- W2SnS4Se2 (P1, triclinic), Te_S (site 4 of 4), on 1 of 16 sublattice sites: PET-OMat-S (machine-learned potential) (remark: doubtful: it includes the strain energy of another functional's geometry) substitution energy 0.6 eV
- Nb2TiMoC4 (I-4m2, tetragonal), Hf_Mo, on 1 of 4 sublattice sites: HSE06 (remark: doubtful: it includes the strain energy of another functional's geometry) substitution energy -2.5 eV
- Ca2Y3S6 (C2/m), Cl substituting for S (site 2 of 2), 1 in 18: r2SCAN substitution energy 0.9 eV
- BaCu2O2 (I4_1/amd, tetragonal), Br_O, on 1 of 12 sublattice sites: r2SCAN+D4 substitution energy 3.0 eV